Calculated properties

DFT (r2SCAN) predicts that La2Pt4SnZn3 (P-4m2) has a mean Bader basin volume (La) of 21.5 Å³, a mean Bader basin volume (Pt) of 24.5 Å³, a mean Bader basin volume (Zn) of 13.4 Å³ and a mean Bader basin volume (Sn) of 19.6 Å³.
DFT (r2SCAN) gives CaNi2Sc2 (P4/mbm) a mean Bader basin volume (Ca) of 15.4 Å³, a mean Bader basin volume (Sc) of 13.3 Å³ and a mean Bader basin volume (Ni) of 27.3 Å³.